First-principles data

CuNi3O4 (P4122) / HSE06 / frequency of the strongest infrared line in HSE06 405 cm⁻¹ / strength of the strongest infrared line in HSE06 1921 km/mol per formula unit / strength per volume of all the infrared lines in HSE06 61.88 km/mol per Å³ / share of the strongest infrared line in the strength of all, in HSE06 42 % / highest vibration at Γ, without the longitudinal shift, in HSE06 573 cm⁻¹
Be<sub>3</sub>I<sub>4</sub>Br<sub>2</sub> (I-42d, tetragonal) / HSE06+D3 (remark: with a line 97% as strong at 387 cm⁻¹) / frequency of the strongest infrared line in HSE06 428 cm⁻¹